Simulation summary

Calculations on gaseous CuCl(CNMe) (name: chloro(methyl isocyanide)copper) with ωB97M-V//ωB97X-D3(BJ) yield a change in the cation's energy on relaxing from the neutral's geometry of -0.11 eV.
With ωB97M-V//ωB97X-D3(BJ), we obtain for gaseous NiCpF (name: (cyclopentadienyl)fluoronickel) (remark: spin-contaminated) a change in the cation's energy on relaxing from the neutral's geometry of -0.25 eV.
With ωB97M-V//ωB97X-D3(BJ), we obtain for gaseous MoO(NMe2) (name: (dimethylamido)oxomolybdenum) a change in the cation's energy on relaxing from the neutral's geometry of -0.11 eV and a change in the anion's energy on relaxing from the neutral's geometry of -0.06 eV.
With ωB97M-V//ωB97X-D3(BJ), we obtain for gaseous Ga(NH3) (name: amminegallium) a change in the cation's energy on relaxing from the neutral's geometry of -0.04 eV.
Calculations on gaseous Rh(iPr-amd)(CO) (name: carbonyl(N,N'-diisopropylacetamidinato)rhodium) with ωB97M-V//ωB97X-D3(BJ) yield a change in the cation's energy on relaxing from the neutral's geometry of -0.33 eV and a change in the anion's energy on relaxing from the neutral's geometry of -0.44 eV.
Calculations on gaseous PH2(OEt) (name: ethoxyphosphine) with ωB97M-V//ωB97X-D3(BJ) yield a change in the cation's energy on relaxing from the neutral's geometry of -1.12 eV.
Calculations on gaseous P(SiH3)2 (name: bis(silyl)phosphorus) with ωB97M-V//ωB97X-D3(BJ) yield a change in the cation's energy on relaxing from the neutral's geometry (the cation is rearranged) of -1.71 eV and a change in the anion's energy on relaxing from the neutral's geometry of -0.24 eV.
With ωB97M-V//ωB97X-D3(BJ), we obtain for gaseous Ga(EtCp)Me2 (name: (ethylcyclopentadienyl)dimethylgallium) a change in the cation's energy on relaxing from the neutral's geometry (the cation is rearranged) of -0.63 eV.
With ωB97M-V//ωB97X-D3(BJ), we obtain for gaseous Mg(SiH3)2 (name: bis(silyl)magnesium) a change in the cation's energy on relaxing from the neutral's geometry of -0.50 eV and a change in the anion's energy on relaxing from the neutral's geometry of -0.62 eV.
With ωB97M-V//ωB97X-D3(BJ), we obtain for gaseous NbCl4(NCO) (name: tetrachloro(isocyanato)niobium) a change in the cation's energy on relaxing from the neutral's geometry of -0.98 eV and a change in the anion's energy on relaxing from the neutral's geometry of -0.41 eV.
With ωB97M-V//ωB97X-D3(BJ), we obtain for gaseous PHEt (name: ethylhydridophosphorus) a change in the cation's energy on relaxing from the neutral's geometry (the cation is rearranged) of -0.77 eV and a change in the anion's energy on relaxing from the neutral's geometry of -0.09 eV.
With ωB97M-V//ωB97X-D3(BJ), we obtain for gaseous IrH(CO)3 (name: tricarbonylhydridoiridium) a change in the cation's energy on relaxing from the neutral's geometry of -0.21 eV and a change in the anion's energy on relaxing from the neutral's geometry of -0.13 eV.
With ωB97M-V//ωB97X-D3(BJ), we obtain for gaseous ZrCl(OMe)3 (name: chlorotrimethoxozirconium) a change in the cation's energy on relaxing from the neutral's geometry of -0.69 eV.
Calculations on gaseous AgCl (name: silver monochloride) with ωB97M-V//ωB97X-D3(BJ) yield a change in the cation's energy on relaxing from the neutral's geometry of -0.10 eV and a change in the anion's energy on relaxing from the neutral's geometry of -0.10 eV.
With ωB97M-V//ωB97X-D3(BJ), we obtain for gaseous ZrCpMe (name: (cyclopentadienyl)(methyl)zirconium) a change in the cation's energy on relaxing from the neutral's geometry of -0.15 eV.
With ωB97M-V//ωB97X-D3(BJ), we obtain for gaseous CHClBr (name: bromochloromethyl radical) a change in the cation's energy on relaxing from the neutral's geometry of -0.33 eV and a change in the anion's energy on relaxing from the neutral's geometry of -1.00 eV.